- an O vacancy near the interface of SiO2 on Si0.75Ge0.25(110) strained to Si, 0.1 Å into the Si0.75Ge0.25 from interface 1, total charge +1, reaction: Si-H-Si → Si-Si + H on a nearby anion: HISS + transition-state theory with a kT/h prefactor (remark: one path at one site in one model; the products have a lower arrangement; not checked against measurements) log10 kr (s⁻¹, ZPE-corrected, T = 125 °C) -7.3, log10 kr (s⁻¹, ZPE-corrected, T = 400 °C) 1.2
- regular Si-Si bond near the SiO2/Si(001) interface (model 2), 1.9 Å into the Si from interface 1, total charge 0, reaction: Si-Si + HF → Si-F + H-Si: r2SCAN + transition-state theory with a kT/h prefactor (remark: one path at one site in one model; an end point may not be fully relaxed; not checked against measurements) log10 kr (s⁻¹, ZPE-corrected, T = 125 °C) -16.1, log10 kr (s⁻¹, ZPE-corrected, T = 400 °C) -4.0
- threefold-coordinated Ge with two Si and one Ge neighbours and an unpaired dangling bond, near SiO2 on relaxed Si0.5Ge0.5(001), 0.5 Å into the Si0.5Ge0.5 from interface 2, total charge 0, reaction: Ge-H + HCl → Ge-Cl + H2: HISS + transition-state theory with a kT/h prefactor (remark: one path at one site in one model; not checked against measurements) log10 kr (s⁻¹, ZPE-corrected, T = 125 °C) -1.9, log10 kr (s⁻¹, ZPE-corrected, T = 400 °C) 4.4
- regular O atom near the interface of Al2O3 on cation-terminated In0.5Ga0.5As(001), 0.6 Å into the amorphous Al2O3 from interface 1, the upper cation-terminated (001) face of In0.5Ga0.5As against Al2O3, total charge +1, reaction: H in a bond of the channel → H on the interface's O: HSE06 + transition-state theory with a kT/h prefactor (remark: one path at one site in one model; the bonds that change differ from those named; not checked against measurements) log10 kr (s⁻¹, ZPE-corrected, T = 125 °C) 1.1, log10 kr (s⁻¹, ZPE-corrected, T = 400 °C) 6.2